Computed values

At the DFT (r2SCAN) level, a neutral iridium vacancy defect (Vac$_\text{Ir}$) (site 3 of 3) in Ca$_2$Ir$_4$ZnGe$_3$ (space group #115) (30-atom cell, from the pure elements) shows an E$_{form}$ of 0.96 eV.

At the DFT (r2SCAN) level, MnCoPtGa(110) surface (space group #216) (4.2 Å film) (remark: doubtful: it includes the strain energy of another functional's geometry) shows a surface energy σ of 1.74 J m⁻².

According to SevenNet-l3i5 (machine-learned potential), Ti$_4$Ir$_4$SiGe$_3$ (space group #6) has a heat of formation of -0.81 eV atom⁻¹.

According to r2SCAN+D4, the (110) surface of Ga3N2P (space group Cmc21) (10.2 Å film) has a CBM depth below vacuum of 3.88 eV.

According to DFT (r2SCAN), a substitutional oxygen impurity at the nitrogen site (O$_\text{N}$) (site 2 of 4) in In$_2$NP (space group #156) (1 in 12) has a lattice parameter a of 3.868 Å, a cell length c of 25.20 Å, an average distance from the impurity site to the 4 nearest atoms of 2.342 Å and a per-atom volume change ΔV/V$_0$ of 0.344 %.

At the DFT (PBEsol) level, Rb2TeO2F4 (space group C2/m) shows a heat of formation of -2.08 eV atom⁻¹.

According to AM05, Sc$_2$CoAl$_3$ (space group #194) has a D(E) averaged from about 0.4 eV below to about 0.4 eV above E$_F$ of 0.771 states/eV per atom.

According to MACE-MPA-0 (machine-learned potential), Zr$_3$Co$_2$PdAl$_3$(10-10) surface (space group #189) (12.0 Å film) has a surface energy σ of 1.95 J m⁻².

According to PET-OMat-S (machine-learned potential), CoPtB2 (space group C2/m) has a bulk modulus B of 258 GPa.

At the DFT (PBEsol) level, Ga$_2$GeSe (space group #122) shows a calculated band gap of 0.32 eV.

At the DFT (PBEsol) level, ScIrCoIn (space group F-43m) shows a heat of formation of -0.45 eV atom⁻¹.

At the hybrid DFT (HSE06) level, a substitutional rhenium impurity at the indium site (Re$_\text{In}$) in zinc blende InN (1 in 16) (remark: doubtful: the moment doesn't fit the electron count, so bands are partly filled on this k-mesh) shows a calculated largest E$_g$ near the Fermi energy of 0.579 eV, a calculated highest occupied to lowest unoccupied eigenvalue gap of 0.000 eV, a net spin magnetization integrated over the cell of 1.75 μB and a max. atomic spin moment m$_s$ of 1.441 μB. When undoped InN (zincblende, F-43m) is measured, the band gap is 0.61 eV (direct).